DFT results

We ran ωB97M-V/C-PCM//B3LYP-D4 on H3O⁺-assisted cleavage of the Si–N bond by HF in water for the SiF3-N(CH3)SiH3 cluster model of SiCN (3 further explicit waters, etchant at 1 mol/L, its parts already together, an alternative to the lowest path found, associative path) (remark: this method missed its lab check; rough, as a constrained structure stands in for a saddle; ωB97M-V's Si-N barriers are far below those from measured etch rates) and found that its Gibbs energy barrier at 25 °C (largest rise from the reactants or any minimum reached first) is 68.0 kJ/mol.
We ran ωB97M-V/C-PCM//B3LYP-D4 on the cleavage of the Si–Si bond in the Si cluster model SiH(SiH3)2-SiH3 by aqueous F⁻ (no further explicit waters, etchant at 1 mol/L, associative path) (remark: this method missed its lab check; rough, as its top isn't a saddle; with so few waters the barrier may be far off) and found that its Gibbs energy barrier at 25 °C (largest rise from the reactants or any minimum reached first) is 64.5 kJ/mol and its log10 of the Eyring rate per bond in s⁻¹ (25 °C, 1 mol/L of etchant) is 1.5.
We ran LC-ωPBE-D3(BJ)/SMD//B3LYP-D4 on the aqueous cleavage of the Ge-O bond of GeH(GeH3)2-OH (a cluster model of germanium) by water (3 further explicit waters, in pure water, associative path) (remark: this method missed its lab check) and found that its Gibbs energy barrier at 25 °C (largest rise from the reactants or any minimum reached first) is 100.9 kJ/mol and its log10 of the Eyring rate per bond in s⁻¹ (25 °C, in pure water) is -4.9.
When the aqueous cleavage of the Sn-O bond of Sn(CH3)2(OH)-OSn(OH)2CH3 (a cluster model of a tin-oxo resist) by H3PO4 (3 further explicit waters, etchant at 1 mol/L, a path on which the metal first binds the new group) is calculated with PBE0-D3(BJ)/SMD//B3LYP-D4 (remark: this method missed its lab check; rough, as its top isn't a saddle; the metal has fewer neighbors than in many solids, so may react far more easily than its film; the metal may hold too few waters; ωB97M-V's barriers on metals are below measured ones; forms with a further bridge, which can be much lower, were left out), the Gibbs energy barrier at 25 °C (largest rise from the reactants or any minimum reached first) is 30.8 kJ/mol and the log10 of the Eyring rate per bond in s⁻¹ (25 °C, 1 mol/L of etchant) is 7.4.
When the H3O⁺-assisted cleavage of the Si-Si bond in the silicon model cluster SiH2F-SiH3 by HF in water (3 further explicit waters, etchant at 1 mol/L, its parts already together, an alternative to the lowest path found, direct path with no adduct) is calculated with PBE0-D3(BJ)/SMD//B3LYP-D4 (remark: this method missed its lab check), the Gibbs energy barrier at 25 °C (largest rise from the reactants or any minimum reached first) is 122.3 kJ/mol.
When Si-O scission by HF with H3PO4 (aqueous, SiO2 modeled as the cluster Si(OH)F2-OSi(OH)3) (3 further explicit waters, etchant at 1 mol/L, its parts already together, an alternative to the lowest path found, associative path) is calculated with ωB97M-V/C-PCM//B3LYP-D4 (remark: this method missed its lab check), the Gibbs energy barrier at 25 °C (largest rise from the reactants or any minimum reached first) is 54.1 kJ/mol.
When the aqueous cleavage of the Si-H bond of Si(OH)-H on an edge of a ten-atom cage cut from silicon and capped with H, as on a (100) face (a cluster model of silicon) by HF2⁻ with NH4⁺ (3 further explicit waters, etchant at 1 mol/L, its parts already together, an alternative to the lowest path found, associative path) is calculated with LC-ωPBE-D3(BJ)/SMD//B3LYP-D4 (remark: this method missed its lab check; rough, as a constrained structure stands in for a saddle), the Gibbs energy barrier at 25 °C (largest rise from the reactants or any minimum reached first) is 102.0 kJ/mol.
When hydrolytic cleavage of the germanium–silicon bond of the SiGe model compound Ge(OH)3-SiH3 facilitated by aqueous NH3 (3 further explicit waters, etchant at 1 mol/L, associative path) is calculated with ωB97M-V/SMD//B3LYP-D4 (remark: this method missed its lab check; ωB97M-V's barriers for Ge and SiGe are far above those from measured etch rates), the Gibbs energy barrier at 25 °C (largest rise from the reactants or any minimum reached first) is 120.8 kJ/mol, the log10 of the Eyring rate per bond in s⁻¹ (25 °C, 1 mol/L of etchant) is -8.4 and the log10 of the second-order Eyring rate constant per bond in L mol⁻¹ s⁻¹ (25 °C, dilute limit) is -8.4.
We ran r2SCAN-D4/SMD//B3LYP-D4 on the aqueous cleavage of the Si-N bond of Si(NHSiH3)2(NH2)-NHSiH3 (a cluster model of silicon nitride) by HF with H3PO4 (3 further explicit waters, etchant at 1 mol/L, its parts already together, associative path) (remark: this method missed its lab check; ωB97M-V's Si-N barriers are far below those from measured etch rates) and found that its Gibbs energy barrier at 25 °C (largest rise from the reactants or any minimum reached first) is 34.5 kJ/mol and its log10 of the Eyring rate per bond in s⁻¹ (25 °C, 1 mol/L of preassociated etchant) is 6.7.
When Zr–N bond cleavage in ZrF3-NHZr(OH)3 (a cluster model of an oxidized zirconium nitride surface) by HF2⁻ in aqueous solution (3 further explicit waters, etchant at 1 mol/L, a path on which the metal first binds the new group) is calculated with ωB97M-V/SMD//B3LYP-D4 (remark: this method missed its lab check; the metal has fewer neighbors than in many solids, so may react far more easily than its film; the metal may hold too few waters; ωB97M-V's barriers on metals are below measured ones; forms with a further bridge, which can be much lower, were left out), the Gibbs energy barrier at 25 °C (largest rise from the reactants or any minimum reached first) is 60.7 kJ/mol and the log10 of the Eyring rate per bond in s⁻¹ (25 °C, 1 mol/L of etchant) is 2.2.
We ran ωB97M-V/SMD//B3LYP-D4 on the reaction of H3O⁺(aq) with the SiGe model cluster GeH(SiH3)(OH)-SiH3 that hydrolyzes the Ge–Si bond (3 further explicit waters, etchant at 1 mol/L, direct path with no adduct) (remark: this method missed its lab check; a structure keeps a stray imaginary mode; probably too high, as the hydronium must stay beside the bond; ωB97M-V's barriers for Ge and SiGe are far above those from measured etch rates) and found that its Gibbs energy barrier at 25 °C (largest rise from the reactants or any minimum reached first) is 184.6 kJ/mol, its log10 of the Eyring rate per bond in s⁻¹ (25 °C, 1 mol/L of etchant) is -19.5 and its log10 of the second-order Eyring rate constant per bond in L mol⁻¹ s⁻¹ (25 °C, dilute limit) is -19.5.
We ran PBE0-D3(BJ)/SMD//B3LYP-D4 on the aqueous cleavage of the Si-N bond of Si(NH2)F2-NHSiH3 (a cluster model of silicon nitride) by H3PO4 with H3O⁺ (3 further explicit waters, etchant at 1 mol/L, its parts already together, associative path) (remark: this method missed its lab check; probably overstates the barrier, as another protonated group would leave first; ωB97M-V's Si-N barriers are far below those from measured etch rates) and found that its Gibbs energy barrier at 25 °C (largest rise from the reactants or any minimum reached first) is 51.3 kJ/mol and its log10 of the Eyring rate per bond in s⁻¹ (25 °C, 1 mol/L of preassociated etchant) is 3.8.
When the aqueous cleavage of the Si-N bond of Si(NHSiH3)(NH2)2-NHSiH3 (a cluster model of silicon nitride) by F⁻ with NH4⁺ (3 further explicit waters, etchant at 1 mol/L, its parts already together, associative path) is calculated with r2SCAN-D4/SMD//B3LYP-D4 (remark: this method missed its lab check; probably overstates the barrier, as another protonated group would leave first; ωB97M-V's Si-N barriers are far below those from measured etch rates), the Gibbs energy barrier at 25 °C (largest rise from the reactants or any minimum reached first, even off the path) is 50.3 kJ/mol and the log10 of the Eyring rate per bond in s⁻¹ (25 °C, 1 mol/L of preassociated etchant) is 4.0.
When the aqueous cleavage of the Sn-O bond of Sn(OH)3-OSn(OH)2CH3 (a cluster model of a tin-oxo resist) by F⁻ (3 further explicit waters, etchant at 1 mol/L, an alternative to the lowest path found, a path on which the metal first binds the new group) is calculated with PBE0-D3(BJ)/SMD//B3LYP-D4 (remark: this method missed its lab check; the metal has fewer neighbors than in many solids, so may react far more easily than its film; the metal may hold too few waters; ωB97M-V's barriers on metals are below measured ones; forms with a further bridge, which can be much lower, were left out), the Gibbs energy barrier at 25 °C (largest rise from the reactants or any minimum reached first) is 49.7 kJ/mol.
We ran ωB97M-V/SMD//B3LYP-D4 on Si–N bond cleavage in Si(NH2)2(OH)-NHSiH3 (silicon nitride cluster model) via acid hydrolysis with aqueous H3O⁺ (4 further explicit waters, etchant at 1 mol/L, an alternative to the lowest path found, associative path) (remark: this method missed its lab check; ωB97M-V's Si-N barriers are far below those from measured etch rates) and found that its Gibbs energy barrier at 25 °C (largest rise from the reactants or any minimum reached first) is 71.6 kJ/mol.
We ran r2SCAN-D4/SMD//B3LYP-D4 on the aqueous cleavage of the Si-Si bond of SiH-Si at a corner of a ten-atom cage cut from silicon and capped with H, as on a (111) face (a cluster model of silicon) by OH⁻ (3 further explicit waters, etchant at 1 mol/L, associative path) (remark: this method missed its lab check) and found that its Gibbs energy barrier at 25 °C (largest rise from the reactants or any minimum reached first) is 55.9 kJ/mol and its log10 of the Eyring rate per bond in s⁻¹ (25 °C, 1 mol/L of etchant) is 3.0.